| Crystal | System | Theory | Shortest bond from adsorbate Al to surface Ni [Å] | Shortest bond from adsorbate Al to surface Al [Å] | Shortest bond from adsorbate H to surface Ni [Å] | Longest C-C bond length within the adsorbate [Å] | Al-O bond length within the adsorbate [Å] | C-O bond length within the adsorbate [Å] |
|---|---|---|---|---|---|---|---|---|
| AlH2(acac)* on Al–Ni-terminated NiAl(110) | acac: acetylacetonate | rev-vdW-DF2 | 2.36 | 2.90 | 1.53 | 1.49 | 1.83 | 1.30 |